compound	space group	method	lowest Γ-point phonon frequency excluding acoustic modes (imaginary reported as negative) [cm-1]
NaYCl2Br2	R3m	PET-OMat-S (machine-learned potential)	45.80
Mo3Au5	Pmm2	PET-OMat-S (machine-learned potential)	59.93